Simulation summary

Task: estimate the r²SCAN+rVV10 result for a freestanding (111)-oriented Hf$_{0.5}$Zr$_{0.5}$O$_2$ thin film 2 cation layers thick, cut from the ferroelectric orthorhombic Pca2_1 phase (P ∥ c, alternating Hf/Zr planes, 4 H$_2$O(ads)/45 Å² on each face) (remark: not checked against measurements; includes the effect of the field from its faces' net charge).
Answer: surface excess energy per unit area relative to the parent crystal and gaseous H$_2$O at 0 K, averaged over both sides -0.272 J/m² and excess energy over the bulk monoclinic (P21/c) polymorph and free H$_2$O molecules at 0 K -154.0 meV per cation

Q: What does one-shot HSE06 on r²SCAN+rVV10 orbitals and geometries give for a freestanding (011)-oriented HfO$_2$ thin film 8 cation layers thick, cut from the ferroelectric orthorhombic Pca2_1 phase (polar c direction, ε$_∥$ = -3% (biaxial), both faces bare) (remark: not checked against measurements; includes the effect of the field from its faces' net charge; it may have no barrier to the lower form; only metastable)?
A: The (E$_{slab}$ − N·E$_{bulk}$)/(2A), with E$_{bulk}$ at the same strain as the slab is 2.051 J/m² and the total energy referenced to the zero-strain bulk monoclinic phase (space group P21/c) is 714.9 meV per cation.

Task: estimate the r²SCAN on r²SCAN+rVV10 geometries result for a freestanding (111)-oriented ZrO$_2$ thin film 5 cation layers thick, cut from the ferroelectric orthorhombic Pca2_1 phase (1×2 slab, polar c axis, 1 added F⁻ at the positive face and as many F on O sites at the negative face per 92 Å² cell) (remark: not checked against measurements; includes the effect of the field from its faces' net charge).
Answer: excess energy normalised to surface area, averaged over both sides, taking the crystal and free HF and H$_2$O at 0 K as zero 1.032 J/m², energy with respect to the bulk monoclinic (P21/c) phase and isolated HF and H$_2$O molecules at 0 K 344.8 meV per cation and reaction energy per pair of surface charges added to the bare film, consuming HF and releasing H$_2$O (negative = favorable) -3.612 eV